DFT results

Calculations on Pb substituting for Ag in Li4AgF5 (R-3m) (1 in 4) with DFT-PBE yield a cell length a of 2.947 Å, a lattice parameter c of 39.29 Å, a mean distance between the dopant and its 6 nearest neighbours of 2.569 Å and an atomic volume change ΔΩ/Ω0 of 2.647 %.
With PBE+D2, we obtain for ZrSiO4(110) surface (F-43m, #216) (11.7 Å film) (remark: doubtful: it includes the strain energy of another functional's geometry) a surface energy σ of 1.43 J/m².
With PW91, we obtain for the (11-20) surface of TaGe2Sb (R3m) (5.5 Å film) a work function Φ of 4.38 eV.
With DFT-PBEsol, we obtain for a sheet of Fe4S2TeSe (remark: doubtful) an electronic density of states near the Fermi level (within about 0.4 eV) of 0.679 states/eV per atom.